* a-InGaZnO4 (low density, 5.24 g/cc), O atom (bonded to 2 In and 1 Ga at 1.85 to 2.17 Å), defect-free, melt-quenched sample 1: HSE06 on r2SCAN geometries (remark: such values missed their lab check; a learned potential made the glass) NQCC C_Q for ¹⁷O 3.97 MHz